First-principles data

[transition-state theory on ωB97M-V//r²SCAN+rVV10] amorphous SiO2 surface bearing 4.1 OH groups per nm², H2 adsorbed on a full inhibitor layer of HCOOH (bound by HCOOH + OH* → CHO2* + H2O; 4.1 per nm²), 1.45 nm² cell (remark: r2SCAN+rVV10 missed its lab check on layers' densities and losses; one patch of a glass that a learned potential made; the slab has a lower form): Arrhenius activation energy of molecular desorption at 250 °C = 0.00 eV, log10(k_des/s⁻¹) for molecular desorption at 150 °C = 12.6, log10(k_des/s⁻¹) for molecular desorption at 250 °C = 12.7, log10(k_des/s⁻¹) for molecular desorption at 350 °C = 12.7, log10(k_des/s⁻¹) for molecular desorption at 450 °C = 12.6
[transition-state theory on r²SCAN+rVV10] Mo (110), bare, Si(NCO)4 adsorbed, 1.12 nm² cell: Arrhenius activation energy of molecular desorption at 250 °C = 5.29 eV, log10 of the frequency factor for molecular desorption in s⁻¹ at 250 °C = 24.3, log10(k_des/s⁻¹) for molecular desorption at 150 °C = -38.8, log10(k_des/s⁻¹) for molecular desorption at 250 °C = -26.7, log10(k_des/s⁻¹) for molecular desorption at 350 °C = -18.6, log10(k_des/s⁻¹) for molecular desorption at 450 °C = -12.7